Calculated properties

Q: What does r²SCAN+rVV10 give for WCoPt2 in I4/mmm?
A: The magnetic moment is 0.35 Bohr magnetons per atom.

Task: estimate the GGA-PBEsol result for FeCo3Ni12 in Amm2.
Answer: magnetic moment 0.97 Bohr magnetons per atom

Task: estimate the HSE06 hybrid DFT result for a sheet of ZnMoF6 in C2/m (2 layers).
Answer: magnetic moment 0.25 Bohr magnetons per atom

Task: estimate the GGA-PBEsol result for the TlPdGd(10-10) surface in P-62m (13.3 Å thick film).
Answer: magnetic moment 2.39 Bohr magnetons per atom

Q: What does GGA-PBEsol give for the GaCuU(11-20) surface in P63/mmc (6.9 Å thick film)?
A: The magnetic moment is 0.88 Bohr magnetons per atom.

Task: estimate the GGA-PBEsol result for Fe2V3 in P4/mmm (remark: doubtful: two programs disagree under PBEsol).
Answer: magnetic moment 0.21 Bohr magnetons per atom

Q: What does HSE06 hybrid DFT give for the Co4Ir(101) surface in I4/mmm (7.6 Å thick film)?
A: The magnetic moment is 1.84 Bohr magnetons per atom.

Q: What does r2SCAN meta-GGA give for Pt3Ni2Pd4 in Fmm2?
A: The magnetic moment is 0.49 Bohr magnetons per atom.

Q: What does GGA-PBEsol give for the PdRh5Mn6(010) surface in Cmmm (12.7 Å thick film)?
A: The magnetic moment is 2.10 Bohr magnetons per atom.

Task: estimate the GGA-PBEsol result for a (110) surface slab of Al4CuCoRu2 (≈8 Å thick, Al → Ir substitution at the outermost Al sites).
Answer: magnetic moment 0.12 Bohr magnetons per atom

Q: What does r2SCAN meta-GGA give for the chromium phosphide(100) surface in I41md (7.5 Å thick film)?
A: The magnetic moment is 0.82 Bohr magnetons per atom.

Task: estimate the r2SCAN meta-GGA result for Ni4PtCo2 in Imm2.
Answer: magnetic moment 1.03 Bohr magnetons per atom